Computed values

## Ba2HoReO6 in Fm-3m
r2SCAN results
remark: With all its spins parallel, the crystal lies 7.6 meV per spin above this order in r2SCAN, which is far more than in the model. So its spins don't follow the model, and none of these values can be relied on
Curie–Weiss temperature excluding 4f moments: 66 K

## orthorhombic TmCoSn in Pnma
r2SCAN results
Curie–Weiss temperature excluding 4f moments: -100 K